Calculated properties

Within WC, a (0001)-oriented surface of rhombohedral Co3Al4 (R-3m, rhombohedral) (6.4 Å thick layer) (remark: doubtful: it includes the strain energy of another functional's geometry) is found to have a γ_surf of 1.85 J m-2.

Within DFT-r2SCAN, Cs_K in monoclinic KCNSe (P21/c, monoclinic) (1 in every 8 substituted) (remark: doubtful: the cell isn't fully relaxed) is found to have a substitutional energy of -0.08 eV.

orthorhombic BaMg (Pmma, orthorhombic) was studied in DFT-PBEsol, where its average DOS within approximately ±0.4 eV of the Fermi level equals 0.990 states/eV per atom, its Hill shear modulus equals 10.28 GPa, its aggregate Young's modulus Y (VRH) equals 25.90 GPa, its Poisson's ratio (Voigt–Reuss–Hill average) equals 0.260, its longitudinal wave velocity of the polycrystalline aggregate equals 3.046 km s⁻¹ and its aggregate shear-wave velocity V_S equals 1.735 km s⁻¹.

Within r²SCAN+D4, As_Te in tetragonal KTlTe2 (I4/mcm, tetragonal) (1 in every 16 substituted) is found to have a total spin magnetic moment of the cell of 1 μ_B and a max. atomic spin moment m_s of 0.511 μ_B.